With RPBE//rev-vdW-DF2, we obtain for the reaction SiH2Cl2* → SiH2Cl* + Cl* on Si-terminated CoSi2(111) precovered with 6.3 CH2CHCH2 per nm² (1.12 nm² surface supercell) (remark: the layer rearranges into a higher form than its reference, and a lower one may exist; the search may have missed a lower arrangement of the layer; only an estimate, as no saddle converged) an apparent activation barrier, referenced to the gas-phase reactant of 8.76 eV.